Computed values

Task: estimate the r2SCAN+U+rVV10 result for Cl$_{6}$Cs$_{2}$CuNi [I4/mmm].
Answer: hole effective mass m$_{h}$* in the (001) plane 0.61 m_e

Task: estimate the r2SCAN meta-GGA result for LaMg$_{2}$Si$_{2}$ [P4/mmm].
Answer: cell volume per atom 21.7 Å³ per atom

Q: What does r2SCAN shifted to the HSE06 gap give for Na3PdRh3O8 [R-3m]?
A: The n(E ⊥ c) at 589 nm is 3.11 and the c-axis refractive index at 589 nm is 2.38.

Q: What does r2SCAN meta-GGA give for V4SnC2S [P-6m2]?
A: The shear modulus G is 92.7 GPa, the Young's modulus is 234 GPa, the Poisson ratio is 0.26, the mass per unit volume is 6.34 g/cc, the K is 163 GPa and the universal anisotropy is 0.05.